Simulation summary

[LAK on r2SCAN geometries] non-crystalline In-Zn oxide of metal composition In:Zn = 1:5, Zn atom (bonded to 4 O at 1.92 to 2.05 Å), melt-quench model no. 5, without defects (remark: such values missed their lab check; a learned potential made the glass): ⁶⁷Zn C_Q = 17.3 MHz
[DFT (r2SCAN)] amorphous In-Zn oxide (In:Zn = 1:2), Zn atom (bonded to 4 O; 3.43 Å from the defect) at an O vacancy (charge 0; the missing O was bonded to 1 In and 2 Zn; nearest metals Zn at 1.6 Å, Zn at 1.6 Å, In at 1.9 Å, Zn at 3.3 Å and Zn at 3.4 Å) (remark: such values missed their lab check; a learned potential made the glass): ⁶⁷Zn C_Q = -16.4 MHz, electric field gradient asymmetry parameter = 0.13